Simulation summary

* InGeSbI₆ (P312): vdW-DF2 hole effective mass (harmonic mean over directions) 0.391 m_e
* NaK₂AgO₂ (I4/mmm): GGA-PBEsol hole effective mass (harmonic mean over directions) 2.138 m_e, modulus of rigidity (Hill average) 18.10 GPa, Young's modulus (Voigt–Reuss–Hill average) 46.39 GPa, stiffness matrix element C11 60.09 GPa, stiffness matrix element C12 11.49 GPa
* kesterite Ag₂ZnSiS₄: r2SCAN meta-GGA hole effective mass (harmonic mean over directions) 0.953 m_e, maximum phonon frequency at Γ (simulation cell) 495.9 cm^-1
* Cu₂HfBr₆ (R3̄): r2SCAN meta-GGA (remark: doubtful) hole effective mass (harmonic mean over directions) 1.446 m_e
* NaLiH₂S₂ (C2): MS-PBEl hole effective mass (harmonic mean over directions) 1.747 m_e
* Rb₂Na₂ThO₄ (C2/m): r2SCAN meta-GGA (remark: doubtful) hole effective mass (harmonic mean over directions) 4.780 m_e
* Cs₃LaY₂S₆ (Cm): HSE06 hybrid DFT (remark: doubtful) hole effective mass (harmonic mean over directions) 0.775 m_e
* CaCd₂ZnTe₄ (R3m): GGA-PBEsol hole effective mass (harmonic mean over directions) 0.370 m_e
* Mg2Zn3Se5 (I-4m2): WC hole effective mass (harmonic mean over directions) 0.402 m_e, modulus of rigidity (Hill average) 19.10 GPa, Young's modulus (Voigt–Reuss–Hill average) 52.01 GPa, stiffness matrix element C11 96.75 GPa, stiffness matrix element C12 36.84 GPa
* CaPdF₆ (Fm3̄m): r2SCAN meta-GGA (remark: doubtful) hole effective mass (harmonic mean over directions) 4.598 m_e
* Cs₄RbCuO₂Te (P4/mmm): DFT-LDA (remark: doubtful) hole effective mass (harmonic mean over directions) 2.080 m_e
* KZrO₃ (C2/m): r2SCAN meta-GGA (remark: doubtful: two programs disagree under PBEsol) hole effective mass (harmonic mean over directions) 3.079 m_e
* MgPbTi₂O₆ (Pmm2): r2SCAN meta-GGA (remark: doubtful) hole effective mass (harmonic mean over directions) 1.652 m_e
* Mg₂CuInSe₄ (Cm): HSE12s (remark: doubtful) hole effective mass (harmonic mean over directions) 0.462 m_e
* YNbO₄ (Cmmm): r2SCAN meta-GGA hole effective mass (harmonic mean over directions) 2.272 m_e
* PbB2SiO6 (R-3): r2SCAN meta-GGA hole effective mass (harmonic mean over directions) 1.478 m_e
* RbK₃Na₂Sb₂ (P3m1): r2SCAN-L hole effective mass (harmonic mean over directions) 0.792 m_e
* Be₂Si₂As₃P (C2): r2SCAN+D3(BJ) hole effective mass (harmonic mean over directions) 0.248 m_e
* Cs₂KOI (P4/mmm): DFT-LDA hole effective mass (harmonic mean over directions) 0.766 m_e, modulus of rigidity (Hill average) 13.13 GPa, Young's modulus (Voigt–Reuss–Hill average) 33.42 GPa, maximum phonon frequency at Γ (simulation cell) 228.9 cm^-1, Voigt-Reuss-Hill Poisson ratio ν_VRH 0.273, v_L (polycrystal) 3.074 km/s
* Pb₃MgS₄ (R3̄m): r2SCAN meta-GGA hole effective mass (harmonic mean over directions) 0.214 m_e
* KClF₂ (P6₃/mmc): r2SCAN meta-GGA (remark: doubtful) hole effective mass (harmonic mean over directions) 3.315 m_e
* Sc4Rh4Te3S (P-43m): r2SCAN meta-GGA hole effective mass (harmonic mean over directions) 0.183 m_e, maximum phonon frequency at Γ (simulation cell) 262.7 cm^-1, formation energy referenced to the F4̄3m phases of ScRhTe and ScRhS 34.35 meV per atom
* ZrSnTe4 (I-4): LMBJ hole effective mass (harmonic mean over directions) 0.620 m_e
* Cd₂La₂CuAgP₄ (Cm): GGA-PBEsol (remark: doubtful: the gap is so narrow that the bands may be inverted) hole effective mass (harmonic mean over directions) 0.273 m_e
* CdZn₂S₃ (I4̄m2), +1.5% biaxial strain in the (001) plane: DFT-LDA hole effective mass (harmonic mean over directions) 0.325 m_e, strain energy per atom 2.240 meV per atom, average in-plane normal stress (+ tensile, − compressive) 1.155 GPa
* GaBNP (P3m1): optB88-vdW hole effective mass (harmonic mean over directions) 0.407 m_e
* PbAg₂SiSTe₃ (Cm): GGA-PBEsol hole effective mass (harmonic mean over directions) 0.387 m_e
* Ba₂SnPbO₆ (C2/m): DFT-LDA (remark: doubtful) hole effective mass (harmonic mean over directions) 1.665 m_e
* Ag₂LaYSe₄ (P2/m): MGGAC (remark: doubtful) hole effective mass (harmonic mean over directions) 0.583 m_e
* K₂Sb₂SSe₃ (P1): GGA-PBEsol hole effective mass (harmonic mean over directions) 1.120 m_e, modulus of rigidity (Hill average) 8.14 GPa, Young's modulus (Voigt–Reuss–Hill average) 20.85 GPa, Voigt-Reuss-Hill Poisson ratio ν_VRH 0.280, v_L (polycrystal) 2.608 km/s, polycrystalline transverse sound velocity 1.442 km/s
* Ca₃PBrI₂ (Pm): rMGGAC hole effective mass (harmonic mean over directions) 1.555 m_e
* Pb₂CdS₃ (P3̄m1): r2SCAN meta-GGA hole effective mass (harmonic mean over directions) 0.454 m_e